Calculated properties

[DFT-r2SCAN] c-In2O3, substitutional Se on the O site, neutral charge state: Se displacement from the ideal lattice site = 0.31 Å
[DFT-r2SCAN] zinc-blende AlAs in F-43m, substitutional Se on the As site, net charge +1 e: Se displacement from the ideal lattice site = 0.00 Å